| crystal | case | method | remark | Zn 2p core-level binding energy shift relative to the Zn average in the defect-free film [eV] |
|---|---|---|---|---|
| low-density non-crystalline InGaZnO4 (mass density 4.75 g/cm³) | Zn atom (neighbours O at 1.89, 1.95, 2.00 and 2.01 Å; nearest metal Zn at 2.97 Å; 3.65 Å from the defect) at an O vacancy (charge +2; the missing O was bonded to 1 In, 1 Ga and 1 Zn; nearest metals Zn at 1.7 Å, In at 2.3 Å, Ga at 2.3 Å, Ga at 3.3 Å and Zn at 3.5 Å) | r²SCAN ΔSCF | not checked against measurements; a learned potential made the glass; without the cell's charged background, about 0.2 eV higher per unit of positive charge | -0.08 |